Computed values

Compound, Space group, Case, Method, Remark, Energy of substitution [eV]
Sn3Ge5Se5Te3, Cm, "As substituting for Se (site 1 of 4), 1 in 10", DFT (r2SCAN), doubtful: it includes the strain energy of another functional's geometry, 1.36